Calculated properties

RPBE//rev-vdW-DF2 gives rutile-type VF2 (remark: not checked against measurements; has imaginary modes; open d shells are described poorly without a U) a formation enthalpy of -2.40 eV per atom. r²SCAN+rVV10 predicts that the reaction O-H* + InMe2(dmp) → O-InMe(dmp)* + CH4 (first ligand exchange; dmp = 3-dimethylaminopropyl) on OH-terminated β-Ga2O3(010) with 5.8 terminal OH/nm² plus 5.8 bridging OH/nm² (1.37 nm² cell) (remark: this method missed its lab check on barriers; a higher saddle may lie on the way; a lower path may exist) has a surface reaction barrier from the adsorbed reactant, E_act of 0.71 eV, a ΔETS with reactants at infinite separation as reference of -0.24 eV and an overall reaction barrier, maximum energy rise from any state to a subsequent state, including product desorption of 0.71 eV.